With r²SCAN, we obtain for Cs4Cu2Cd5S8 [Pban, no. 50] a bulk modulus of 24 GPa.
Calculations on the Cu2Mg2Hg3CdGa2Te10 (150) surface [C2, no. 5] with r²SCAN yield a surface energy of 0.29 J/m².
Calculations on LiAgIn2Te4 [I-42m, no. 121] with r²SCAN yield a density of 5.30 g/cm³, an energy above competing phases of 8 meV/atom and a cohesive energy of 2.86 eV/atom.
Calculations on Rb3Ba4AgHf4Nb4O24 [P-43m] with r²SCAN yield a volume of 13.8 Å³ per atom.